transition-state theory on HSE06-D3(BJ)//r2SCAN+rVV10 predicts that (cyclopentadienyl)tris(dimethylamido)hafnium adsorbed on OH-terminated amorphous HfO₂ (6.7 OH nm⁻²) (1.19 nm² cell, gas at 10 Pa) (remark: not checked against measurements; includes a rearrangement of the surface; one patch of a glass that a learned potential made) has a log₁₀ of the equilibrium fractional surface coverage of the undissociated molecule at 250 °C, reactions excluded of -3.2.
transition-state theory on optB88-vdW//r2SCAN+rVV10 gives (ethylcyclopentadienyl)(pyrrolyl)ruthenium adsorbed on a full inhibitor layer of acetylacetone (enol) (bound by Hacac → C5H7O2* + ½ H2; 2.5 per nm²) on bare Ru(0001) (1.57 nm² cell, gas at 10 Pa) (remark: not checked against measurements; with estimated vibrations) a log₁₀ of the equilibrium fractional surface coverage of the undissociated molecule at 250 °C, reactions excluded of -4.1.
transition-state theory on rev-vdW-DF2//r2SCAN+rVV10 gives pentakis(dimethylamido)tantalum adsorbed on a full inhibitor layer of (dimethylamino)trimethylsilane (bound by SiMe3(NMe2) → SiC5H14N* + ½ H2; 2.0 per nm²), less one molecule per cell, on bare (110) face of tungsten (1.48 nm² cell, gas at 10 Pa) (remark: not checked against measurements; its electronic state is in doubt; with estimated vibrations) a log₁₀ of the equilibrium fractional surface coverage of the undissociated molecule at 250 °C, reactions excluded of -5.7.
transition-state theory on optB88-vdW//r2SCAN+rVV10 predicts that tetrakis(dimethylamido)molybdenum adsorbed on bare TiN(100) (1.16 nm² cell, gas at 10 Pa) (remark: not checked against measurements; crowded by its periodic images) has a log₁₀ of the equilibrium fractional surface coverage of the undissociated molecule at 250 °C, reactions excluded of 0.0.